First-principles data

Compound, Space group, Case, Theory, Remark, Result
VHSe2, P63/mmc, no spin, r2SCAN+rVV10, -, formation energy from the elements -0.6 eV atom⁻¹
VP2O7, P21/c, -, PBE+U, the magnetic order is undecided, maximum local magnetic moment 0.82 μ_B; saturation magnetisation μ_0M_s 0.11 T; ferromagnetic stabilization energy relative to the lowest competing magnetic order 0.0 meV per magnetic atom